Calculated properties

PBEsol run on Hf₃ZnP (hafnium zinc phosphide) (Cmcm) finished: DOS near EF (about ±0.4 eV) = 0.659 states/eV per atom
TM run on intermetallic Sc₂Ru₄GaAl (P4/mmm) finished: DOS near EF (about ±0.4 eV) = 1.014 states/eV per atom
GFN1-xTB (tight binding) run on titanium monosulphide (P-6m2) finished: DOS near EF (about ±0.4 eV) = 2.756 states/eV per atom
r²SCAN+rVV10 run on intermetallic Co₇Ga (Fm-3m) finished: DOS near EF (about ±0.4 eV) = 0.778 states/eV per atom, spin polarization around the Fermi energy = -64.80 %, highest spin moment of any atom = 1.915 μ_B
r2SCAN run on intermetallic Ca₂Rh₄GaSn₃ (C222) finished: DOS near EF (about ±0.4 eV) = 0.470 states/eV per atom
r²SCAN+rVV10 run on Nb₂MoSe₂Te₄ (P3m1), sulfur incorporated on the selenium sublattice (site 1 of 2), 1/8 substitution (remark: doubtful: the cells may differ in a second way, such as a distortion that only some of them made, so their differences needn't come from the stated change) finished: DOS near EF (about ±0.4 eV) = 0.599 states/eV per atom
HSE06 run on intermetallic SrCa₂YPt (P2/m), barium incorporated on the strontium sublattice, 1/6 substitution finished: DOS near EF (about ±0.4 eV) = 0.661 states/eV per atom
PBEsol run on intermetallic La₃Ru (Pnma), zirconium incorporated on the lanthanum sublattice (site 1 of 2), with 8.33% zirconium finished: DOS near EF (about ±0.4 eV) = 1.139 states/eV per atom
MS-B86bl run on intermetallic Ta₃W₄Mo₂ (P-3m1) finished: DOS near EF (about ±0.4 eV) = 0.499 states/eV per atom
HSEsol run on Sc₅Si₃ (scandium silicide) (P6₃/mcm), calcium incorporated on the scandium sublattice (8-fold site), 1/30 substitution finished: DOS near EF (about ±0.4 eV) = 0.417 states/eV per atom
r²SCAN+SOC run on Ti₂Nb₃Ta₂C₇ (titanium niobium tantalum carbide) (Cm) finished: DOS near EF (about ±0.4 eV) = 0.320 states/eV per atom
LDA run on LaNi₆Si₄ (lanthanum nickel silicide) (P-6m2), indium incorporated on the silicon sublattice (9-fold site), 1/12 substitution finished: DOS near EF (about ±0.4 eV) = 0.566 states/eV per atom